Task: estimate the HSE result for L10 VRh (strained +2.25% in shear between [110] and [001]).
Answer: density of states within about 0.2 eV of the Fermi level 0.773 states/eV per atom, mean Fermi velocity 5.983 10⁵ m/s, energy relative to the unstrained cell 2.858 meV/atom and shear stress 2.876 GPa

Task: estimate the r²SCAN result for scandium digermanide (Cmcm) (strained +2.25% in shear between [100] and [001]).
Answer: density of states within about 0.2 eV of the Fermi level 0.379 states/eV per atom, energy relative to the unstrained cell 2.507 meV/atom and shear stress 1.940 GPa